Simulation summary

tetragonal Sc5Pd4Ga [P4/mmm] | r2SCAN | field gradient Vzz (Ga): -2.74 ×10²¹ V/m² | field gradient's asymmetry (Ga): 0.00 | quadrupole coupling size (Ga): 11.3 MHz | highest NQR line (Ga): 5.67 MHz
monoclinic AgZn8Ga2 [C2/m] | r2SCAN | field gradient Vzz (Ag): 3.92 ×10²¹ V/m² | field gradient's asymmetry (Ag): 0.67 | field gradient Vzz (Ga): -7.58 ×10²¹ V/m² | field gradient's asymmetry (Ga): 0.51 | quadrupole coupling size (Ga): 31.3 MHz | highest NQR line (Ga): 16.3 MHz
orthorhombic AgIn4Sn [Fddd] | r2SCAN | field gradient Vzz (Sn): -4.38 ×10²¹ V/m² | field gradient's asymmetry (Sn): 0.49
orthorhombic ZrWCr [Imma] | r2SCAN | field gradient Vzz (Zr): -1.94 ×10²¹ V/m² | field gradient's asymmetry (Zr): 0.84 | quadrupole coupling size (Zr): 8.24 MHz | highest NQR line (Zr): 2.24 MHz | field gradient Vzz (W): -6.41 ×10²¹ V/m² | field gradient's asymmetry (W): 0.23
orthorhombic Ca4AuInN2 [Amm2] | r2SCAN | field gradient Vzz (In): 11.2 ×10²¹ V/m² | field gradient's asymmetry (In): 0.12 | quadrupole coupling size (In): 208 MHz | highest NQR line (In): 34.7 MHz
tetragonal CaNi9Zn2 [P4/mbm] | r2SCAN | field gradient Vzz (Ca): -1.46 ×10²¹ V/m² | field gradient's asymmetry (Ca): 0.00 | quadrupole coupling size (Ca): 1.44 MHz | highest NQR line (Ca): 0.309 MHz | field gradient Vzz (Zn): 1.16 ×10²¹ V/m² | field gradient's asymmetry (Zn): 0.79
rhombohedral YNiSi2 [R-3m] | r2SCAN | field gradient Vzz (Si): 0.11 ×10²¹ V/m² | field gradient's asymmetry (Si): 0.00
Ta3Ru [Immm] | r2SCAN | field gradient Vzz (Ru): 7.67 ×10²¹ V/m² | field gradient's asymmetry (Ru): 0.24 | quadrupole coupling size (Ru): 85.3 MHz | highest NQR line (Ru): 25.3 MHz